Calculated properties

ordered inverse spinel O4SnZn2 (P4122), Ta_{Zn}, on the 4a site with 6 O neighbours at a mean 2.13 Å
functional: r2SCAN
Q_Bader(Ta), q = +3: 3.00 e

substitutional Y on the W site in amorphous W39Si23N38, mean over sites
functional: RPBE on r²SCAN geometries
remark: not checked against measurements; a learned potential made the glass; some hops don't start from their lowest state; sites were chosen for an easy hop of the host's atom
ΔE‡ for the hop into a neighboring W vacancy: 1.13 eV

NH2 adsorbed on Al/Co-terminated CoAl(110) precovered with 3.3 I per nm², 0.91 nm² cell
functional: RPBE//rev-vdW-DF2
remark: the same calculation in rev-vdW-DF2 missed its lab check on clean surfaces
ΔEf [NH3(g)/H2(g) reference]: -0.18 eV
ΔΔE_ads vs. clean surface (positive = weaker binding): -0.07 eV

zinc-blende SiGe (F-43m), Ga on Si's site next to interstitial H, an ordered alloy, net spin 1 μB at charge -1 and 0 μB at charge -2, in a metastable form at charge -1
functional: HSE06
remark: one charge is never the lowest (negative U); the pair isn't bound at some charges; depends on the cell's size
mass-weighted lattice relaxation ΔQ between the -1 and -2 charge states: 1.67 amu^½ Å
largest shift in atomic position between the relaxed -1 and -2 charge states: 0.15 Å

conversion of the ring species cyclo[C(CH2CH3)CH2CH2CH2CH]* to cyclo[C(CH2CH3)CH2CH2CHCH]* with release of H* onto Al/Ru-terminated RuAl(110)
functional: harmonic transition-state theory on RPBE//rev-vdW-DF2
log₁₀(k_−1/s⁻¹), reverse step, per site with θ = 1 for each reacting adsorbate, T = 300 °C: 6.5
log10 of the reaction probability per incident gas molecule at 300 °C: -9.4

AlMo3 (Pm-3n), Co diffusion via vacancies, on Mo's site, paired with a vacancy of Mo
functional: PBEsol on r²SCAN geometries
magnetic moment of the cobalt atom in the minimum-energy configuration: 0 μB

AlN, Co_{Al}, net spin 5 μB at charge +1 and 4 μB at charge 0
functional: r²SCAN + one-dimensional multiphonon theory with HSE06 coupling
remark: other routes probably dominate; such values missed their lab check badly, and real capture can be far faster
direct non-radiative multiphonon capture cross-section for holes at 300 K, defect initially in charge state 0: 2.5e-18 cm²

CH3N* → CH3* + N* on Al/Cu-terminated θ-CuAl2(101)
functional: RPBE//rev-vdW-DF2
activation energy (Ea) relative to the adsorbed reactant state: 2.20 eV

NbAl3 (I4/mmm), Pd migration by the vacancy mechanism, on Al's site, paired with a vacancy of Al, rich limits set by the pure elements or spontaneous vacancies, ignoring other compounds
functional: RPBE on r²SCAN geometries
remark: the same calculation in r2SCAN missed its lab check; diffusion in real samples may be far faster
diffusion activation energy at the equilibrium vacancy concentration under Nb-rich conditions: 3.53 eV
diffusion activation energy at the equilibrium vacancy concentration under Al-rich conditions: 4.09 eV

hydroxylated monoclinic HfO2 (-111) with terminal OH, bridging OH and H2O densities of 2.3, 2.3 and 2.3 nm⁻² respectively, reaction O-H* + ZrCp(NMe2)3 → O-Zr(C5H5)(NMe2)2* + HNMe2 (first ligand exchange), 1.31 nm² cell
functional: r²SCAN+rVV10
remark: this method missed its lab check on barriers; includes a rearrangement after desorption
Ea,overall incl. desorption (largest energy increase from any state to a later one): 0.20 eV

Si substituting for Ti at the coincidence interface of C54 TiSi2(001) with N-terminated TiN(111), one antisite atom per 1.38 nm², matched at 7:19 surface cells, rotated by 4.2°, TiN strained by -3.1% and -3.6%, with a the shortest axis and c the longest
functional: PBEsol
remark: the same calculation in r2SCAN missed its lab check; an idealized interface, with no sites tried inside the TiN; may depend strongly on the coverage; the fracture surfaces are metastable; the conductor would break within itself first
work-of-separation change per antisite atom, Rice–Wang, TiN fracture surface (embrittling if negative): -3.96 eV

gaseous Rh(Me-amd)(C2H4)2, name: (N,N'-dimethylacetamidinato)bis(ethylene)rhodium
functional: G0W0@ωB97X-D3(BJ)//ωB97X-D3(BJ)
remark: not checked against measurements
binding energy of the occupied level numbered 25 from the HOMO, degenerate sets counted once: 21.0 eV
binding energy of the occupied level numbered 26 from the HOMO, degenerate sets counted once: 22.8 eV
binding energy of the occupied level numbered 27 from the HOMO, degenerate sets counted once: 23.8 eV
binding energy of the occupied level numbered 28 from the HOMO, degenerate sets counted once: 26.4 eV
binding energy of the occupied level numbered 29 from the HOMO, degenerate sets counted once: 28.9 eV